Calculated properties

r2SCAN gives ordered CuAs1.5P0.5 [P-1, #2] an E_form of -0.02 eV atom⁻¹.
r2SCAN predicts that CaPdSi3 [I4mm, #107] has an E_form of -0.52 eV atom⁻¹.
r2SCAN predicts that OsBeGe [I4mm, #107] has an E_form of -0.19 eV atom⁻¹.
r2SCAN+rVV10 gives HgPSe2S [P-1, #2] an E_form of -0.23 eV atom⁻¹.
r2SCAN+rVV10 predicts that LiLaSe2 [I41/amd] has an E_form of -1.95 eV atom⁻¹.
r2SCAN+rVV10 predicts that RbAg3S2 [P-3m1] has an E_form of -0.46 eV atom⁻¹.
r2SCAN+rVV10 gives Be2SbI [I-42d, #122] an E_form of -0.03 eV atom⁻¹.
vdW-DF-cx predicts that ZrBrCl [P-6m2, #187] has an E_form of -1.63 eV atom⁻¹.